Simulation summary

Mg at the (10-11)[1-210] symmetric tilt grain boundary in hcp Ru, substituting for Ru, 2.53 solute atoms per nm² by r2SCAN → shortest Mg-Ru distance 2.63 Å, Bader charge of the Mg solute 1.60 e, expansion normal to the boundary, relative to the clean one 0.05 Å